ScGa5As (space group #123) was studied in DFT (r2SCAN), where its density equals 6.02 g/cm³, its energy above competing phases equals 245 meV/atom, its cohesive energy equals 3.22 eV/atom and its states at Fermi level equals 0.41 per eV per atom.
Within DFT (r2SCAN), FeAlSi (space group P4mm) is found to have a density of 4.51 g/cm³, an energy above competing phases of 103 meV/atom, a cohesive energy of 4.48 eV/atom and a states at Fermi level of 0.35 per eV per atom.
FePd2Te2 (space group P21/m) was studied in DFT (r2SCAN), where its density equals 8.38 g/cm³, its energy above competing phases equals 43 meV/atom, its cohesive energy equals 3.74 eV/atom and its states at Fermi level equals 0.45 per eV per atom.
ordered Sc0.8In0.2N (space group #156) was studied in DFT (r2SCAN), where its density equals 4.99 g/cm³, its energy above competing phases equals 74 meV/atom, its cohesive energy equals 5.93 eV/atom and its states at Fermi level equals 0.05 per eV per atom.